Compound & Symmetry & Theory & Remark & Energy of mixing from KInSbH and RbInSbH in the R3m structure [meV/atom] \\
\hline
RbK3In4Sb4H4 & R3m, no. 160 & PBEsol0 & doubtful: it includes the strain energy of another functional's geometry & 0.258 \\
RbKIn2Sb2H2 & Pm, no. 6 & PET-OMat-S (machine-learned potential) & - & 0.324 \\